When CuKRb2Cs2Sb2 (space group R-3m, No. 166) (-1% (10-10) biaxial strain) is calculated with DFT (r2SCAN), the theoretical band-gap energy is 1.3 eV. When RbBaP (space group F-43m) is calculated with WC (remark: doubtful), the harmonic mean of the directional hole effective masses is 1.178 m_0.